Computed values

WPCl, 2D sheet, +1% in-plane biaxial strain / PBEsol (remark: doubtful) / ionization energy: 6.35 eV
SnSe₂, 2D sheet, fixed SnS₂ cell / HSEsol / ionization energy: 6.05 eV
GeSb₂Se₄, 2D sheet / LDA (remark: doubtful) / ionization energy: 4.88 eV
MoS₂, 2D sheet, +2% in-plane biaxial strain / PBEsol / ionization energy: 5.89 eV